1. rock-salt SnAs in Fm-3m, +1.2% shear strain between [110] and [001]: LDA (VWN) (remark: doubtful) density of states within about 0.2 eV of the Fermi energy 0.332 states/eV per atom
2. sodium zinc boride NaZn3B in P6/mmm, at 6 GPa: DFT-PBE volume 14.2 Å³/atom